{"formula": "SSe7Zr4", "sg": "No. 160", "xc": "HSE06", "volume [Å³/atom]": 26.1}
{"formula": "BaGe2Mg2(100) surface", "sg": "No. 139", "case": "4.6 Å thin film", "xc": "r²SCAN", "DOS within ~0.2 eV of EF [states/eV per atom]": 0.299}
{"formula": "Sb2Se2Te", "sg": "R-3m", "case": "As substituting for Se, 1 in 14", "xc": "r2SCAN+D3(BJ)", "lattice parameter a [angstrom]": 4.099, "unit-cell parameter c [angstrom]": 29.42, "avg. dopant–NN distance (3 neighbors) [angstrom]": 2.745, "volume change per atom [%]": -0.948}
{"formula": "Al4As7Ga4Sb", "sg": "No. 8", "case": "neutral Ga monovacancy (site 2 of 4), 32 atoms per supercell, pure elements as reference", "xc": "SevenNet-0 (machine-learned potential)", "defect formation enthalpy ΔHf [eV]": 2.04}
{"formula": "Cu10Sn3", "sg": "No. 176", "xc": "HSE06", "DOS within ~0.4 eV of EF [states/eV per atom]": 0.175}
{"formula": "AuTa", "sg": "No. 123", "xc": "r²SCAN", "volume [Å³/atom]": 17.3}
{"formula": "BiSbSn2Te5(010) surface", "sg": "No. 8", "case": "6.2 Å thin film", "xc": "r²SCAN", "electron affinity (EA) [eV]": 3.65}
{"formula": "Cd3HgSe4", "sg": "No. 31", "case": "substitutional As on the Se site (site 1 of 3), 1 in every 16 substituted", "xc": "HSE06", "theoretical largest gap near EF [eV]": 0.915, "theoretical electronic gap between occupied and empty levels [eV]": 0.000}
{"formula": "HfMoSn2Se8", "sg": "C2/m", "xc": "r²SCAN", "remark": "not the ground state", "magnetization M [μ_B/atom]": 0.16}
{"formula": "Au2BiIn2Sn", "sg": "No. 160", "xc": "r²SCAN", "DOS within ~0.2 eV of EF [states/eV per atom]": 0.310}
{"formula": "RhPdAs", "sg": "P4/nmm", "xc": "HSE06", "DOS within ~0.2 eV of EF [states/eV per atom]": 0.124}
{"formula": "AuI2Rb3", "sg": "No. 139", "xc": "PBEsol", "heat of formation [eV atom⁻¹]": -1.10}